When a Zn atom (bonded to 4 O at 1.90 to 2.02 Å) in amorphous Ga-Zn-O with Ga:Zn = 1:2 (defect-free, quenched sample 6) is calculated with r2SCAN (remark: such values missed their lab check; a learned potential made the glass), the quadrupole coupling C_Q of ⁶⁷Zn is 30.5 MHz and the field-gradient asymmetry η is 0.35.